Relaxed structures from a DFT study of Sc in place of Ti at the 180° domain wall on (100) in tetragonal BaTiO3

They can include metastable forms and reference structures, such as a clean host or a free molecule. Learned potentials proposed many of the starting structures, and made any amorphous part.

The defect with the wall at one place (Ba36O108ScTi35, charge -1), relaxed in r2SCAN+rVV10:
180
Lattice="8.3186 0 0 0 7.8106 0 -0.0004 0 35.1627" pbc="T T T"
Ba 4.138 0.019 0.008
Ba 8.298 0.019 0.007
O 2.06 1.97 0.017
O 6.22 1.971 0.015
Ba 4.138 3.924 0.008
Ba 8.298 3.924 0.007
O 2.06 5.876 0.018
O 6.219 5.876 0.016
O 2.107 0.018 1.962
O 6.267 0.018 1.961
O 0.094 1.971 1.965
Ti 1.928 1.972 1.958
O 4.255 1.971 1.965
Ti 6.088 1.972 1.959
O 2.107 3.923 1.962
O 6.267 3.923 1.961
O 0.094 5.876 1.966
Ti 1.928 5.877 1.958
O 4.254 5.876 1.966
Ti 6.088 5.877 1.959
Ba 4.082 0.018 3.911
Ba 8.242 0.018 3.91
O 2.109 1.971 3.911
O 6.269 1.971 3.911
Ba 4.082 3.924 3.911
Ba 8.242 3.924 3.91
O 2.11 5.876 3.911
O 6.269 5.876 3.911
O 2.102 0.018 5.857
O 6.262 0.019 5.857
O 0.096 1.971 5.859
Ti 1.923 1.971 5.863
O 4.256 1.971 5.859
Ti 6.083 1.97 5.863
O 2.102 3.924 5.857
O 6.262 3.924 5.857
O 0.096 5.876 5.859
Ti 1.923 5.876 5.863
O 4.256 5.876 5.859
Ti 6.083 5.876 5.863
Ba 4.081 0.018 7.812
Ba 8.242 0.018 7.812
O 2.109 1.971 7.802
O 6.269 1.971 7.804
Ba 4.081 3.924 7.812
Ba 8.242 3.924 7.812
O 2.109 5.876 7.802
O 6.268 5.876 7.803
O 2.106 0.018 9.752
O 6.266 0.018 9.755
O 0.092 1.971 9.754
Ti 1.927 1.971 9.769
O 4.255 1.971 9.753
Ti 6.088 1.972 9.767
O 2.106 3.923 9.752
O 6.266 3.923 9.755
O 0.092 5.876 9.753
Ti 1.926 5.877 9.768
O 4.254 5.876 9.752
Ti 6.088 5.877 9.768
Ba 4.136 0.019 11.715
Ba 8.297 0.019 11.717
O 2.061 1.971 11.697
O 6.219 1.97 11.703
Ba 4.136 3.924 11.715
Ba 8.297 3.924 11.717
O 2.06 5.876 11.694
O 6.219 5.875 11.701
O 2.012 0.02 13.641
O 2.012 3.922 13.641
O 6.17 0.018 13.651
Ti 2.195 1.971 13.683
O 4.029 1.971 13.662
Ti 6.35 1.973 13.679
O 8.182 1.971 13.663
O 6.17 3.921 13.651
Ti 2.194 5.876 13.679
O 4.03 5.876 13.659
Ti 6.349 5.879 13.679
O 8.182 5.876 13.659
Ba 0.044 0.02 15.623
Ba 4.201 0.02 15.623
O 2.019 1.971 15.594
O 6.178 1.97 15.609
Ba 0.044 3.923 15.623
Ba 4.201 3.923 15.623
O 2.011 5.877 15.578
O 6.177 5.875 15.601
O 2.028 0.026 17.531
O 2.028 3.917 17.531
O 4.047 5.876 17.548
O 8.184 5.876 17.549
O 6.181 0.02 17.564
Ti 2.211 1.971 17.593
O 4.038 1.971 17.566
Ti 6.358 1.972 17.588
O 8.184 1.971 17.573
O 6.181 3.921 17.564
Ti 2.212 5.876 17.576
Ti 6.36 5.877 17.583
O 2.026 5.877 19.428
Ba 0.04 0.015 19.542
Ba 4.202 0.006 19.544
O 2.039 1.971 19.503
O 6.18 1.971 19.523
Ba 0.039 3.928 19.542
Ba 4.202 3.936 19.544
O 6.204 5.876 19.507
O 6.203 0.03 21.493
O 2.015 0.099 21.493
Ti 2.23 1.971 21.493
O 4.068 1.971 21.493
Ti 6.357 1.971 21.493
O 8.178 1.971 21.493
O 2.015 3.844 21.493
O 6.204 3.912 21.493
Sc 2.109 5.876 21.493
O 4.219 5.876 21.493
Ti 6.26 5.877 21.493
O 8.177 5.876 21.493
Ba 0.04 0.015 23.443
Ba 4.203 0.007 23.441
Ba 0.04 3.928 23.443
Ba 4.203 3.936 23.441
O 2.04 1.971 23.483
O 6.181 1.971 23.462
O 6.205 5.876 23.479
O 2.027 5.876 23.558
O 6.183 0.02 25.422
Ti 2.213 1.972 25.393
O 4.04 1.971 25.42
Ti 6.36 1.972 25.397
O 8.185 1.971 25.412
O 6.183 3.921 25.422
Ti 2.213 5.878 25.409
O 4.048 5.876 25.438
Ti 6.361 5.878 25.402
O 8.186 5.876 25.436
O 2.03 0.025 25.454
O 2.03 3.916 25.454
Ba 0.047 0.021 27.362
Ba 4.205 0.02 27.362
O 2.02 1.97 27.391
O 6.18 1.97 27.376
Ba 0.047 3.923 27.362
Ba 4.205 3.924 27.362
O 2.012 5.876 27.408
O 6.178 5.875 27.384
O 2.023 0.019 29.341
O 6.181 0.018 29.33
Ti 2.203 1.973 29.302
O 4.032 1.971 29.325
Ti 6.359 1.974 29.306
O 8.185 1.971 29.324
O 2.023 3.922 29.341
O 6.181 3.921 29.331
Ti 2.202 5.878 29.306
O 4.032 5.876 29.328
Ti 6.358 5.879 29.305
O 8.184 5.876 29.328
Ba 0.04 0.019 31.267
Ba 4.198 0.019 31.266
O 2.014 1.97 31.285
O 6.173 1.97 31.279
Ba 0.04 3.924 31.267
Ba 4.198 3.924 31.266
O 2.012 5.876 31.288
O 6.172 5.876 31.281
O 2.011 0.018 33.235
O 6.17 0.018 33.231
Ti 2.192 1.973 33.209
O 4.026 1.971 33.221
Ti 6.35 1.972 33.211
O 8.183 1.971 33.221
O 2.011 3.923 33.235
O 6.17 3.923 33.231
Ti 2.192 5.878 33.21
O 4.026 5.876 33.222
Ti 6.35 5.877 33.21
O 8.183 5.876 33.221

The defect with the wall at one place (Ba36O108ScTi35, charge -1), relaxed in r2SCAN+rVV10:
180
Lattice="8.3186 0 0 0 7.8106 0 -0.0004 0 35.1627" pbc="T T T"
O 2.117 0.02 1.916
O 6.277 0.02 1.928
O 0.1 1.971 1.938
O 4.265 1.971 1.939
O 2.117 3.922 1.916
O 6.277 3.923 1.928
O 0.1 5.877 1.935
O 4.266 5.877 1.935
Ti 1.935 1.972 1.96
Ti 6.098 1.972 1.954
Ti 1.935 5.878 1.956
Ti 6.098 5.877 1.955
Ba 4.086 0.02 3.9
Ba 8.246 0.02 3.9
O 2.111 1.971 3.87
O 6.27 1.971 3.887
Ba 4.086 3.923 3.9
Ba 8.246 3.923 3.9
O 2.118 5.877 3.854
O 6.271 5.877 3.878
O 2.102 0.026 5.807
O 6.267 0.021 5.84
O 0.091 1.972 5.842
O 4.263 1.972 5.849
O 2.102 3.917 5.807
O 6.267 3.922 5.84
O 0.083 5.877 5.824
O 4.263 5.877 5.825
Ti 1.918 1.971 5.87
Ti 6.089 1.971 5.864
Ti 1.918 5.877 5.853
Ti 6.088 5.877 5.86
O 2.103 5.877 7.704
Ba 4.09 0.015 7.819
Ba 8.246 0.007 7.821
O 2.09 1.972 7.779
O 6.268 1.971 7.8
Ba 4.09 3.928 7.819
Ba 8.246 3.936 7.821
O 6.243 5.877 7.783
O 6.244 0.03 9.769
O 2.115 0.099 9.769
O 0.062 1.971 9.769
Ti 1.9 1.972 9.77
O 4.269 1.971 9.77
Ti 6.091 1.973 9.77
O 2.114 3.844 9.769
O 6.244 3.911 9.769
Sc 2.02 5.877 9.77
O 4.271 5.877 9.769
Ti 6.188 5.878 9.77
O 8.228 5.876 9.769
Ba 4.089 0.016 11.72
Ba 8.245 0.007 11.719
O 6.268 1.97 11.739
Ba 4.089 3.929 11.72
Ba 8.245 3.936 11.718
O 2.089 1.971 11.76
O 2.102 5.877 11.835
O 6.243 5.876 11.756
O 2.099 0.026 13.731
O 6.264 0.02 13.698
O 0.089 1.971 13.697
Ti 1.916 1.972 13.67
O 4.261 1.971 13.689
Ti 6.087 1.974 13.675
O 2.099 3.917 13.731
O 6.264 3.921 13.698
O 0.081 5.877 13.715
Ti 1.916 5.877 13.686
O 4.261 5.877 13.713
Ti 6.086 5.879 13.679
Ba 4.082 0.021 15.638
Ba 8.242 0.02 15.639
Ba 4.082 3.923 15.639
Ba 8.242 3.923 15.639
O 2.109 1.972 15.669
O 6.267 1.97 15.652
O 2.116 5.877 15.685
O 6.269 5.876 15.661
O 2.106 0.02 17.618
O 6.266 0.019 17.607
O 0.097 1.971 17.602
Ti 1.926 1.972 17.579
O 4.261 1.971 17.601
Ti 6.088 1.972 17.584
O 2.106 3.923 17.618
O 6.266 3.922 17.607
O 0.097 5.877 17.605
Ti 1.926 5.877 17.583
O 4.263 5.877 17.605
Ti 6.088 5.878 17.583
Ba 4.088 0.019 19.544
Ba 8.249 0.019 19.543
Ba 4.088 3.924 19.544
Ba 8.249 3.924 19.543
O 2.115 1.971 19.562
O 6.273 1.971 19.554
O 2.117 5.877 19.566
O 6.275 5.876 19.557
O 2.117 0.019 21.512
O 6.277 0.019 21.507
O 0.102 1.972 21.497
Ti 1.936 1.972 21.485
O 4.264 1.972 21.498
Ti 6.097 1.972 21.489
O 2.117 3.924 21.512
O 6.277 3.923 21.507
O 0.102 5.877 21.498
Ti 1.936 5.878 21.486
O 4.264 5.877 21.498
Ti 6.097 5.877 21.488
Ba 4.149 0.019 23.447
Ba 8.31 0.019 23.448
Ba 4.149 3.925 23.447
Ba 8.31 3.925 23.448
O 2.068 1.971 23.457
O 6.228 1.971 23.454
O 2.068 5.876 23.457
O 6.228 5.876 23.455
O 2.021 0.018 25.401
O 6.18 0.018 25.4
Ti 2.201 1.973 25.398
O 4.035 1.971 25.405
Ti 6.359 1.973 25.399
O 8.192 1.971 25.405
O 2.021 3.923 25.401
O 6.18 3.923 25.4
Ti 2.201 5.878 25.398
O 4.035 5.877 25.405
Ti 6.359 5.878 25.399
O 8.192 5.877 25.405
Ba 0.047 0.02 27.35
Ba 4.205 0.02 27.35
O 2.019 1.971 27.351
O 6.178 1.97 27.35
Ba 0.047 3.925 27.35
Ba 4.205 3.925 27.35
O 2.019 5.876 27.35
O 6.178 5.876 27.35
O 2.026 0.018 29.296
O 6.185 0.018 29.297
Ti 2.205 1.973 29.303
O 4.033 1.971 29.298
Ti 6.363 1.974 29.302
O 8.19 1.971 29.299
O 2.026 3.923 29.296
O 6.185 3.923 29.297
Ti 2.205 5.878 29.303
O 4.033 5.877 29.298
Ti 6.363 5.879 29.303
O 8.191 5.877 29.298
O 2.02 1.971 31.241
O 6.179 1.971 31.244
O 2.019 5.876 31.24
O 6.179 5.876 31.243
Ba 0.047 0.02 31.251
Ba 4.205 0.02 31.252
Ba 0.047 3.925 31.251
Ba 4.205 3.925 31.252
O 2.023 0.018 33.19
O 6.181 0.019 33.195
Ti 2.202 1.973 33.209
O 4.036 1.972 33.193
Ti 6.36 1.973 33.206
O 8.193 1.972 33.193
O 2.023 3.923 33.19
O 6.181 3.923 33.195
Ti 2.202 5.878 33.208
O 4.037 5.877 33.192
Ti 6.36 5.878 33.207
O 8.193 5.877 33.192
O 2.068 1.971 35.135
O 6.228 1.971 35.143
O 2.069 5.876 35.132
O 6.229 5.876 35.14
Ba 4.151 0.019 35.156
Ba 8.312 0.02 35.155
Ba 4.151 3.925 35.156
Ba 8.312 3.925 35.155

The defect with the wall at one place (Ba36O108ScTi35, charge -1), relaxed in r2SCAN+rVV10:
180
Lattice="8.3186 0 0 0 7.8106 0 -0.0004 0 35.1627" pbc="T T T"
Ba 4.143 0.02 0.002
Ba 8.304 0.02 0.001
O 2.064 1.971 0.001
O 6.223 1.972 0.001
Ba 4.143 3.925 0.002
Ba 8.304 3.925 0.001
O 2.064 5.877 0.001
O 6.223 5.877 0.001
O 2.113 0.019 1.946
O 6.272 0.019 1.947
O 2.113 3.924 1.946
O 6.272 3.924 1.947
O 0.099 1.972 1.955
Ti 1.933 1.973 1.958
O 4.26 1.972 1.955
Ti 6.093 1.973 1.957
O 0.099 5.877 1.955
Ti 1.933 5.878 1.957
O 4.26 5.877 1.955
Ti 6.093 5.878 1.957
Ba 4.086 0.019 3.905
Ba 8.247 0.019 3.905
O 2.114 1.972 3.896
O 6.273 1.972 3.898
Ba 4.086 3.925 3.905
Ba 8.247 3.925 3.905
O 2.114 5.877 3.895
O 6.273 5.877 3.897
O 2.106 0.02 5.841
O 6.266 0.02 5.845
O 0.099 1.972 5.849
O 4.261 1.972 5.849
O 2.106 3.925 5.841
O 6.266 3.924 5.845
O 0.099 5.877 5.848
O 4.261 5.878 5.848
Ti 1.927 1.972 5.863
Ti 6.088 1.972 5.861
Ti 1.927 5.877 5.862
Ti 6.088 5.877 5.861
Ba 4.084 0.019 7.807
Ba 8.246 0.02 7.807
O 2.111 1.972 7.787
O 6.272 1.972 7.793
Ba 4.084 3.925 7.807
Ba 8.246 3.924 7.807
O 2.113 5.878 7.784
O 6.272 5.877 7.791
O 2.108 0.021 9.735
O 6.27 0.02 9.746
O 0.094 1.972 9.746
O 4.26 1.972 9.745
O 2.107 3.924 9.735
O 6.27 3.923 9.746
O 0.092 5.877 9.742
O 4.26 5.877 9.742
Ti 1.928 1.972 9.771
Ti 6.092 1.973 9.765
Ti 1.927 5.878 9.767
Ti 6.092 5.878 9.766
Ba 4.138 0.021 11.711
Ba 8.299 0.021 11.716
O 2.065 1.973 11.684
O 6.222 1.971 11.7
Ba 4.138 3.924 11.711
Ba 8.299 3.924 11.716
O 2.064 5.878 11.667
O 6.223 5.876 11.691
O 2.015 0.027 13.621
O 2.015 3.918 13.621
O 4.043 5.877 13.643
O 8.181 5.877 13.646
O 6.17 0.02 13.653
Ti 2.202 1.971 13.687
O 4.035 1.972 13.661
Ti 6.348 1.974 13.682
O 8.179 1.972 13.669
O 6.17 3.922 13.654
Ti 2.202 5.877 13.671
Ti 6.349 5.879 13.677
O 2.026 5.878 15.522
Ba 0.035 0.016 15.636
Ba 4.197 0.008 15.637
O 2.037 1.973 15.596
O 6.177 1.971 15.617
Ba 0.035 3.929 15.636
Ba 4.197 3.936 15.638
O 6.202 5.877 15.6
O 6.201 0.031 17.587
O 2.012 0.1 17.586
Ti 2.227 1.972 17.588
O 4.065 1.972 17.587
Ti 6.354 1.972 17.587
O 8.176 1.972 17.587
O 2.013 3.845 17.586
O 6.2 3.912 17.587
Sc 2.106 5.878 17.588
O 4.218 5.878 17.587
Ti 6.256 5.878 17.587
O 8.175 5.877 17.587
Ba 0.039 0.016 19.537
Ba 4.201 0.008 19.536
Ba 0.039 3.929 19.537
Ba 4.201 3.937 19.536
O 2.039 1.972 19.577
O 6.179 1.972 19.557
O 6.204 5.877 19.574
O 2.026 5.877 19.652
O 2.03 0.026 21.548
O 6.183 0.021 21.516
Ti 2.212 1.973 21.488
O 4.039 1.972 21.514
Ti 6.36 1.972 21.492
O 8.185 1.972 21.506
O 2.029 3.917 21.548
O 6.183 3.923 21.516
Ti 2.212 5.878 21.503
O 4.048 5.877 21.532
Ti 6.361 5.878 21.496
O 8.186 5.877 21.53
Ba 0.047 0.021 23.456
Ba 4.205 0.021 23.456
O 2.021 1.972 23.485
O 6.18 1.972 23.47
Ba 0.047 3.924 23.456
Ba 4.205 3.924 23.456
O 2.013 5.877 23.502
O 6.179 5.877 23.479
O 2.025 0.021 25.434
O 6.183 0.02 25.424
Ti 2.204 1.973 25.396
O 4.033 1.972 25.419
Ti 6.361 1.973 25.401
O 8.187 1.972 25.418
O 2.025 3.923 25.434
O 6.183 3.923 25.424
Ti 2.203 5.878 25.4
O 4.033 5.877 25.422
Ti 6.36 5.879 25.4
O 8.186 5.878 25.422
Ba 0.044 0.02 27.36
Ba 4.201 0.02 27.359
O 2.015 1.972 27.378
O 6.175 1.971 27.372
Ba 0.044 3.926 27.36
Ba 4.201 3.925 27.359
O 2.013 5.877 27.382
O 6.174 5.876 27.375
O 2.022 0.019 29.324
O 6.18 0.019 29.321
Ti 2.201 1.974 29.303
O 4.029 1.972 29.316
Ti 6.359 1.975 29.306
O 8.186 1.972 29.317
O 2.022 3.924 29.324
O 6.18 3.923 29.321
Ti 2.2 5.879 29.304
O 4.029 5.877 29.317
Ti 6.358 5.88 29.305
O 8.185 5.877 29.317
Ba 0.041 0.02 31.261
Ba 4.199 0.02 31.261
O 2.014 1.971 31.27
O 6.174 1.971 31.268
Ba 0.041 3.926 31.261
Ba 4.199 3.925 31.261
O 2.014 5.877 31.27
O 6.173 5.876 31.268
O 2.015 0.019 33.219
O 6.174 0.019 33.218
Ti 2.195 1.974 33.209
O 4.029 1.972 33.211
Ti 6.353 1.973 33.209
O 8.187 1.972 33.211
O 2.015 3.924 33.219
O 6.174 3.924 33.218
Ti 2.195 5.879 33.209
O 4.029 5.877 33.211
Ti 6.353 5.878 33.209
O 8.187 5.877 33.211

The defect with the wall at one place (Ba36O108ScTi35, charge -1), relaxed in r2SCAN+rVV10:
180
Lattice="8.3186 0 0 0 7.8106 0 -0.0004 0 35.1627" pbc="T T T"
Ba 4.146 0.02 0.002
Ba 8.306 0.02 0.002
O 2.067 1.971 0.002
O 6.226 1.972 0.001
Ba 4.146 3.925 0.002
Ba 8.306 3.925 0.001
O 2.066 5.877 0.002
O 6.226 5.877 0.002
O 2.116 0.019 1.947
O 6.276 0.019 1.948
O 2.116 3.924 1.947
O 6.276 3.924 1.948
O 0.102 1.972 1.956
Ti 1.936 1.973 1.958
O 4.263 1.972 1.956
Ti 6.096 1.973 1.957
O 0.103 5.877 1.956
Ti 1.936 5.878 1.958
O 4.263 5.877 1.955
Ti 6.096 5.878 1.957
Ba 4.091 0.019 3.905
Ba 8.251 0.02 3.906
O 2.118 1.972 3.896
O 6.277 1.972 3.899
Ba 4.091 3.925 3.905
Ba 8.251 3.925 3.905
O 2.119 5.877 3.896
O 6.277 5.877 3.898
O 2.111 0.02 5.842
O 6.271 0.02 5.846
O 2.111 3.925 5.842
O 6.272 3.924 5.846
O 0.104 5.877 5.849
O 4.266 5.877 5.85
O 0.104 1.972 5.85
Ti 1.932 1.972 5.865
O 4.266 1.972 5.85
Ti 6.093 1.972 5.862
Ti 1.932 5.877 5.863
Ti 6.093 5.877 5.862
Ba 4.09 0.019 7.807
Ba 8.251 0.02 7.808
O 2.119 1.972 7.787
O 6.277 1.972 7.795
Ba 4.09 3.925 7.807
Ba 8.251 3.924 7.808
O 2.121 5.878 7.785
O 6.279 5.877 7.793
O 2.11 0.021 9.732
O 6.27 0.02 9.744
O 0.101 1.972 9.748
O 4.266 1.972 9.75
O 2.11 3.924 9.732
O 6.271 3.923 9.744
O 0.101 5.877 9.745
O 4.268 5.877 9.746
Ti 1.93 1.972 9.772
Ti 6.092 1.973 9.767
Ti 1.93 5.877 9.767
Ti 6.094 5.878 9.767
Ba 4.087 0.02 11.711
Ba 8.249 0.022 11.713
O 2.111 1.973 11.681
O 6.273 1.971 11.697
Ba 4.088 3.925 11.711
Ba 8.249 3.922 11.714
O 2.121 5.878 11.666
O 6.279 5.877 11.69
O 2.108 0.026 13.621
O 2.108 3.919 13.62
O 0.088 5.877 13.638
O 4.275 5.877 13.637
O 6.274 0.021 13.655
O 0.096 1.972 13.659
Ti 1.928 1.971 13.683
O 4.262 1.972 13.652
Ti 6.09 1.974 13.675
O 6.273 3.921 13.655
Ti 1.925 5.877 13.666
Ti 6.103 5.879 13.67
O 2.1 5.877 15.518
Ba 4.131 0.009 15.629
Ba 8.286 0.017 15.639
O 2.081 1.972 15.591
O 6.22 1.972 15.613
Ba 4.131 3.936 15.629
Ba 8.286 3.928 15.64
O 6.243 5.877 15.597
O 6.19 0.031 17.582
O 2.003 0.1 17.58
Ti 2.218 1.972 17.588
O 4.061 1.972 17.587
Ti 6.341 1.972 17.587
O 8.169 1.971 17.591
O 2.004 3.845 17.58
O 6.189 3.912 17.582
Sc 2.076 5.878 17.583
O 4.223 5.878 17.583
Ti 6.23 5.878 17.581
O 8.178 5.877 17.585
Ba 0.03 0.015 19.535
Ba 4.194 0.007 19.534
Ba 0.03 3.93 19.535
Ba 4.194 3.937 19.534
O 2.036 1.972 19.575
O 6.173 1.972 19.556
O 2.029 5.877 19.649
O 6.2 5.877 19.572
O 2.025 0.026 21.546
O 6.178 0.021 21.514
Ti 2.208 1.973 21.487
O 4.034 1.972 21.513
Ti 6.356 1.973 21.491
O 8.181 1.972 21.504
O 2.025 3.917 21.546
O 6.178 3.923 21.514
Ti 2.208 5.878 21.502
O 4.044 5.878 21.532
Ti 6.357 5.878 21.494
O 8.182 5.877 21.528
Ba 0.044 0.021 23.454
Ba 4.202 0.021 23.455
O 2.017 1.972 23.484
O 6.178 1.972 23.469
Ba 0.044 3.924 23.454
Ba 4.202 3.924 23.455
O 2.01 5.877 23.501
O 6.177 5.877 23.477
O 2.022 0.021 25.434
O 6.18 0.02 25.423
Ti 2.202 1.973 25.396
O 4.03 1.972 25.418
Ti 6.359 1.973 25.401
O 8.185 1.972 25.417
O 2.023 3.923 25.434
O 6.18 3.923 25.423
Ti 2.201 5.878 25.399
O 4.031 5.877 25.421
Ti 6.358 5.879 25.399
O 8.184 5.877 25.421
Ba 0.043 0.02 27.359
Ba 4.2 0.02 27.359
O 2.014 1.971 27.378
O 6.174 1.971 27.371
Ba 0.043 3.926 27.359
Ba 4.2 3.925 27.359
O 2.012 5.877 27.382
O 6.172 5.876 27.374
O 2.021 0.019 29.324
O 6.18 0.019 29.32
Ti 2.2 1.974 29.302
O 4.029 1.972 29.316
Ti 6.358 1.974 29.305
O 8.185 1.972 29.316
O 2.021 3.924 29.324
O 6.18 3.923 29.32
Ti 2.2 5.879 29.303
O 4.028 5.877 29.317
Ti 6.358 5.88 29.304
O 8.185 5.877 29.317
Ba 0.042 0.02 31.261
Ba 4.2 0.02 31.261
O 2.015 1.971 31.27
O 6.175 1.971 31.267
Ba 0.042 3.926 31.261
Ba 4.2 3.925 31.261
O 2.014 5.877 31.27
O 6.174 5.877 31.268
O 2.017 0.019 33.219
O 6.175 0.019 33.218
Ti 2.196 1.974 33.209
O 4.03 1.972 33.211
Ti 6.355 1.973 33.209
O 8.188 1.972 33.211
O 2.017 3.924 33.219
O 6.175 3.924 33.218
Ti 2.196 5.879 33.209
O 4.03 5.877 33.211
Ti 6.355 5.878 33.209
O 8.188 5.877 33.211

The defect with the wall at one place (Ba36O108ScTi35, charge -1), relaxed in r2SCAN+rVV10:
180
Lattice="8.3186 0 0 0 7.8106 0 -0.0004 0 35.1627" pbc="T T T"
Ba 4.144 0.02 0.002
Ba 8.304 0.02 0.002
O 2.064 1.971 0.002
O 6.224 1.971 0.002
Ba 4.144 3.925 0.002
Ba 8.304 3.925 0.002
O 2.064 5.877 0.002
O 6.224 5.877 0.002
O 2.114 0.019 1.948
O 6.274 0.019 1.948
O 2.114 3.924 1.948
O 6.274 3.924 1.948
O 0.1 1.972 1.956
Ti 1.934 1.973 1.958
O 4.261 1.972 1.956
Ti 6.094 1.973 1.957
O 0.101 5.877 1.956
Ti 1.934 5.878 1.958
O 4.261 5.877 1.956
Ti 6.094 5.878 1.958
Ba 4.089 0.019 3.906
Ba 8.249 0.019 3.906
O 2.116 1.972 3.897
O 6.275 1.972 3.899
Ba 4.089 3.925 3.906
Ba 8.249 3.925 3.906
O 2.116 5.877 3.897
O 6.276 5.877 3.899
O 2.11 0.02 5.843
O 6.27 0.02 5.846
O 2.11 3.925 5.843
O 6.27 3.924 5.846
O 0.102 1.972 5.851
Ti 1.93 1.972 5.864
O 4.264 1.972 5.851
Ti 6.091 1.972 5.862
O 0.102 5.877 5.85
Ti 1.931 5.877 5.863
O 4.264 5.877 5.85
Ti 6.092 5.877 5.863
Ba 4.088 0.019 7.807
Ba 8.25 0.019 7.808
O 2.117 1.972 7.789
O 6.276 1.972 7.795
Ba 4.088 3.925 7.807
Ba 8.249 3.924 7.808
O 2.119 5.878 7.785
O 6.277 5.877 7.793
O 2.109 0.021 9.733
O 6.269 0.02 9.744
O 0.1 1.972 9.749
O 4.265 1.972 9.749
O 2.109 3.924 9.733
O 6.269 3.923 9.744
O 0.1 5.877 9.746
O 4.266 5.877 9.746
Ti 1.929 1.972 9.771
Ti 6.091 1.973 9.766
Ti 1.93 5.877 9.768
Ti 6.092 5.878 9.768
Ba 4.087 0.021 11.712
Ba 8.248 0.02 11.712
O 2.114 1.973 11.683
O 6.272 1.971 11.697
Ba 4.087 3.924 11.712
Ba 8.248 3.924 11.712
O 2.121 5.878 11.666
O 6.273 5.876 11.689
O 2.106 0.027 13.621
O 2.106 3.919 13.621
O 0.087 5.877 13.636
O 4.268 5.877 13.639
O 6.272 0.02 13.653
O 0.097 1.972 13.654
Ti 1.923 1.971 13.68
O 4.269 1.972 13.662
Ti 6.095 1.974 13.675
O 6.272 3.922 13.653
Ti 1.923 5.876 13.665
Ti 6.093 5.88 13.673
O 2.103 5.878 15.518
Ba 4.101 0.015 15.632
Ba 8.256 0.007 15.633
O 2.096 1.973 15.592
O 6.277 1.971 15.611
Ba 4.101 3.93 15.632
Ba 8.256 3.937 15.633
O 6.249 5.877 15.595
O 6.26 0.032 17.584
O 2.127 0.1 17.587
O 0.069 1.972 17.579
Ti 1.913 1.972 17.579
O 4.28 1.972 17.576
Ti 6.108 1.972 17.579
O 2.127 3.844 17.587
O 6.26 3.912 17.584
Sc 2.055 5.878 17.584
O 4.271 5.878 17.582
Ti 6.219 5.878 17.585
O 8.227 5.877 17.584
Ba 0.001 0.009 19.538
Ba 4.164 0.017 19.527
Ba 0.001 3.936 19.538
Ba 4.164 3.928 19.527
O 2.049 1.972 19.575
O 6.228 1.972 19.554
O 2.03 5.877 19.649
O 6.206 5.877 19.57
O 2.023 0.026 21.546
O 6.176 0.022 21.512
Ti 2.203 1.973 21.484
O 4.034 1.972 21.507
Ti 6.359 1.973 21.491
O 8.187 1.972 21.514
O 2.022 3.918 21.546
O 6.176 3.922 21.512
Ti 2.206 5.878 21.501
O 4.043 5.878 21.529
Ti 6.346 5.878 21.496
O 8.175 5.878 21.53
Ba 0.043 0.02 23.455
Ba 4.2 0.023 23.453
O 2.019 1.972 23.485
O 6.176 1.972 23.47
Ba 0.043 3.925 23.455
Ba 4.2 3.922 23.453
O 2.009 5.877 23.5
O 6.171 5.877 23.477
O 2.021 0.02 25.434
O 6.178 0.02 25.423
Ti 2.201 1.973 25.395
O 4.03 1.972 25.419
Ti 6.357 1.973 25.4
O 8.183 1.972 25.417
O 2.021 3.923 25.434
O 6.178 3.923 25.424
Ti 2.201 5.879 25.399
O 4.03 5.877 25.421
Ti 6.355 5.879 25.4
O 8.181 5.878 25.421
Ba 0.041 0.02 27.359
Ba 4.198 0.021 27.359
O 2.012 1.972 27.379
O 6.172 1.971 27.372
Ba 0.041 3.926 27.359
Ba 4.198 3.925 27.359
O 2.01 5.877 27.382
O 6.17 5.876 27.375
O 2.019 0.019 29.325
O 6.178 0.018 29.321
Ti 2.198 1.974 29.302
O 4.027 1.972 29.317
Ti 6.356 1.974 29.305
O 8.183 1.972 29.317
O 2.019 3.924 29.325
O 6.178 3.923 29.321
Ti 2.198 5.879 29.304
O 4.026 5.877 29.317
Ti 6.356 5.88 29.304
O 8.183 5.877 29.317
Ba 0.04 0.02 31.261
Ba 4.198 0.02 31.261
O 2.013 1.971 31.271
O 6.172 1.971 31.268
Ba 0.04 3.925 31.261
Ba 4.198 3.925 31.261
O 2.013 5.877 31.271
O 6.172 5.876 31.269
O 2.015 0.019 33.22
O 6.173 0.019 33.219
Ti 2.194 1.973 33.209
O 4.028 1.972 33.211
Ti 6.353 1.973 33.209
O 8.186 1.972 33.211
O 2.015 3.924 33.22
O 6.173 3.924 33.219
Ti 2.194 5.879 33.209
O 4.028 5.877 33.211
Ti 6.353 5.878 33.209
O 8.186 5.877 33.211
